{"compound": "aqueous cleavage of the Si-H bond of Si(BH3⁻)(SiH3)(OH)-H (a cluster model of silicon with boron) by water", "system": "in neat water with 3 additional explicit waters, direct route without adduct formation", "method": "r2SCAN-D4/SMD//B3LYP-D4", "remark": "this method missed its lab check; the change with temperature is unreliable", "per-bond log10 TST rate (rate in s⁻¹) in water alone at T = 80 °C": -7.2, "per-bond log10 TST rate (rate in s⁻¹) in water alone at T = 160 °C": -5.1}
{"compound": "Ge–O bond cleavage in Ge(OH)₃-OGe(OH)₃ (a cluster model of GeO₂) by OH⁻ in aqueous solution", "system": "3 added explicit waters, c(etchant) = 1 mol/L, along the associative path", "method": "ωB97M-V/C-PCM//B3LYP-D4", "remark": "this method missed its lab check; the change with temperature is unreliable", "log10 of the Eyring rate constant per bond (s⁻¹) at 80 °C and 1 M etchant": 6.6}